crystal & symmetry & case & theory & remark & result \\
\hline
gas-phase dissociative electron attachment e⁻ + GeH3(SiMe3) → GeH2(SiMe3) + H⁻ & - & - & CCSD(T)//ωB97X-D3(BJ) & not checked against measurements & thermochemical reaction threshold ΔE(0 K) 2.74 eV \\
pair of neutral Cr and Ni atoms in vacuum & - & lowest state identified, negative values mean the nickel end is negative & scalar-relativistic r2SCAN & - & electric dipole moment at an internuclear distance of 1.2 Å -2.74 D; electric dipole moment at an internuclear distance of 1.3 Å -2.65 D; electric dipole moment at an internuclear distance of 1.4 Å -2.38 D; electric dipole moment at an internuclear distance of 1.5 Å -1.88 D; electric dipole moment at an internuclear distance of 1.6 Å -1.57 D; electric dipole moment at an internuclear distance of 1.8 Å -1.31 D \\
clean Ru(0001) & - & reaction [C6H17N2Si]* + Hf(NMe2)4 → NMe2* + [C6H17N2Si]Hf(NMe2)3* (Hf(NMe2)4 = tetrakis(dimethylamido)hafnium) at a full inhibitor layer of bis(dimethylamino)dimethylsilane (bound by SiMe2(NMe2)2 → SiC6H17N2* + ½ H2; 1.9 per nm²), at a gas pressure of 10 Pa, in a 1.57 nm² simulation cell & transition-state theory on r2SCAN+rVV10 & not checked against measurements; from a constrained structure, not a true saddle; the final products' energy is unknown; with estimated vibrations & log10 of net reaction events per site per second at 150 °C, disregarding competing reactions -25.3; log10 of net reaction events per site per second at 250 °C, disregarding competing reactions -21.8; log10 of net reaction events per site per second at 350 °C, disregarding competing reactions -19.3 \\
wurtzite-structure AlN containing 4.17 at.% calcium and 4.17 at.% hafnium relative to total cations & - & zero stress, single Al44Ca2Hf2N48 SQS, homogeneous polarization switching via the nonpolar h-BN-like phase & HSE06 on r2SCAN+rVV10 geometries & - & calculated energy gap (at the transition state) 4.05 eV \\
H2S/MgO(100) adsorption system with a bare substrate & - & molecularly adsorbed at 0.71 per nm² & HSE06-D3//r2SCAN+rVV10 & not checked against measurements; at best metastable, as a reacted form is lower in r2SCAN+rVV10 & adsorption energy, defined as E(adsorbate/surface) − E(surface) − E(free adsorbate) -0.49 eV \\
step in which adsorbed CH3C(N)NCHO and adsorbed O react to give adsorbed CH3C(N)NCO and adsorbed OH on Cu(111) & - & - & RPBE//rev-vdW-DF2 & not checked against measurements & energy of reaction with all species adsorbed separately -0.39 eV \\
gas-phase dissociative ionization e⁻ + Ta(O)Me3 → TaMe3⁺ + O + 2 e⁻ & - & - & PBE0-D3(BJ)//ωB97X-D3(BJ) & not checked against measurements & thermochemical reaction threshold ΔE(0 K) 14.58 eV \\
transition state of the gas-phase protolysis Ru(CH3)Cp(CO)2 + HI → RuCpI(CO)2 + CH4 & - & reaction path with 2S+1 = 1 & ωB97X-D3(BJ) & - & d(Ru–C) of the breaking bond 2.28 angstrom; Mayer bond order for the Ru-C bond being cleaved 0.67; d(H–I) of the breaking bond 2.03 angstrom; Mayer bond order for the H-I bond being cleaved 0.53; Ru···I separation in the nascent bond 3.72 angstrom; Mayer bond order of the forming Ru-I bond 0.08 \\
α-cristobalite SiO2(101) with 4.9 single silanols per nm² & - & reaction OH* + aniline → NHPh* + H2O (surface group's replacement), 1.63 nm² cell & r2SCAN+rVV10 & - & zero-point vibrational contribution to the activation energy out of the adsorbed precursor state -0.01 eV; ΔZPE of the transition state relative to the separated reactants 0.05 eV; ZPE shift of the initial-state adsorption energy (before reaction) 0.06 eV; ΔZPE of reaction (separated reactants → separated products) -0.06 eV \\
amorphous HfO2 film surface with an areal OH density of 6.7/nm² & - & reaction O-H* + Ru(EtCp)2 → O-Ru(EtCp)* + EtCpH (Ru(EtCp)2 = bis(ethylcyclopentadienyl)ruthenium) at a full inhibitor layer of 3-hexyne (bound by hexyne + H* → C6H11*; 2.5 per nm²), less one molecule per cell,, at a gas pressure of 10 Pa, in a 1.19 nm² simulation cell & transition-state theory on HSE06-D3(BJ)//r2SCAN+rVV10 & not checked against measurements; crowded by its periodic images; from a constrained structure, not a true saddle; one patch of a glass that a learned potential made; with estimated vibrations & log10 of net reaction events per site per second at 150 °C, disregarding competing reactions -21.6; log10 of net reaction events per site per second at 250 °C, disregarding competing reactions -17.8; log10 of net reaction events per site per second at 350 °C, disregarding competing reactions -15.2 \\
aqueous-phase oxidation by H2O2 of the Si-H bond in silicon modeled as a Si(SiH3)2(OH)-H cluster & - & stepwise oxidation mechanism, 3 additional explicit waters, etchant concentration 1 mol/L & DLPNO-CCSD(T)/CBS//B3LYP-D4 plus ωB97M-V/SMD solvation & this method missed its lab check & ΔG‡ at 25 °C (maximum rise in G from the reactants or any prior minimum) 126.4 kJ mol⁻¹; common logarithm of the transition-state theory (TST) rate per bond per second in 1 molar etchant at 25 °C -9.3 \\
4H-SiC & P63mc & Mo on C's site, 4H polytype, hexagonal (h) C site, charge +2, Mo relaxed off the site, like an interstitial beside a vacancy, no free-carrier scattering, 1e20 defects/cm³, averaged over directions & HSE06 (partly with r2SCAN force constants) + T-matrix and Boltzmann transport & the same calculation in r2SCAN missed its lab check on dopants that give free carriers; the defect's scattering is probably a little low; from a small supercell, whose images affect the defect strongly & 200 K lattice thermal conductivity 191 W m-1 K-1; 400 K lattice thermal conductivity 99.2 W m-1 K-1; 600 K lattice thermal conductivity 73.3 W m-1 K-1 \\
pair of neutral Ru and Sb atoms in vacuum & - & lowest-lying electronic state obtained & scalar-relativistic r2SCAN & - & HOMO level at 1.4 Å separation -3.99 eV; HOMO level at 1.5 Å separation -4.21 eV; HOMO level at 1.6 Å separation -4.07 eV; HOMO level at 1.8 Å separation -4.39 eV; HOMO level at 2 Å separation -4.34 eV; HOMO level at 2.2 Å separation -4.34 eV \\
tetragonal (P42/nmc) HfO2 with Ga on 18.8% of the cation sites and compensating vacancies on 4.69% of the O sites & - & stress-free, one quasi-random Hf26Ga6O61 cell & r2SCAN+rVV10 & the tetragonal cell is distorted, and is tetragonal only on average & V per cation 32.69 Å3 \\
freestanding (011)-oriented Hf0.5Zr0.5O2 thin film 4 cation layers thick, cut from the ferroelectric orthorhombic Pca2_1 phase & - & polar c axis, alternating Hf/Zr planes, 1 × (F⁻ added to the positive face, O → F on the negative face) per 37 Å² surface cell & LDA on r2SCAN+rVV10 geometries & not checked against measurements & surface energy per unit area (mean of both faces, relative to the crystal and free HF and H2O at 0 K) 0.99 J/m2; E − E_ref (ref.: bulk monoclinic P21/c with isolated HF and H2O at 0 K) 620.0 meV per cation; bulk energy of the parent phase with respect to monoclinic P21/c bulk 43.3 meV per cation; energy of reaction of HF with the clean slab to give surface charges and H2O, per charge pair (negative if downhill) -4.370 eV; difference in vacuum energy level, positively poled face minus negatively poled face 1.74 eV \\
polar o-HfO2 with 12.5% of the cations replaced by Lu and 3.12% of the O sites left vacant as compensation & - & stress-free, one Hf28Lu4O62 SQS, monodomain, 1 = long axis, 3 = polarization direction with fluorite as the nonpolar reference & r2SCAN & not checked against measurements & elastic constant C44 79 GPa; elastic constant C55 63 GPa; elastic constant C66 105 GPa \\